DFT-r2SCAN predicts that Ru substituting for Rh at the coincidence interface of RhAl(110) with O-terminated α-quartz SiO2(0001) (one solute atom per 1.25 nm², matched at 10:6 surface cells, rotated by 0°, SiO2 strained by 0.9% and -1.1%) (remark: not checked against measurements; an idealized interface, with no sites tried inside the SiO2; the partner has distorted) has a segregation energy from a substitutional site in bulk RhAl (negative if bound) (most stable site) of 0.29 eV.